Calculated properties

At the r²SCAN level, a pair of substitutional aluminum (replacing molybdenum) and interstitial nitrogen atoms in Mo (Im$\bar{3}$m) (108-site supercell, pair separation 1.83 Å, 4 common host neighbors, N coordinated by 5 Mo) shows a nearest N–Mo separation of 1.96 Å.